Simulation summary

Formula; Space group; Method; Result
tetragonal Zn2CdMg2S5; I-4m2; strained cells' stresses (r²SCAN+rVV10); longitudinal modulus used as AMSET input 100 GPa
monoclinic ZnCu2SiSe2S2; Pc; r²SCAN; electronic dielectric permittivity ε_el (r2SCAN meta-GGA) 7.32